Simulation summary

## GaN, Ni in an interstitial position (Ni(i)), charge +2, spin 1, about C3v symmetry
HSE06 results
net spin on all the Ga atoms: 0.05 electrons
net spin on all the N atoms: 0.43 electrons
net spin on all the Ni atoms: 1.52 electrons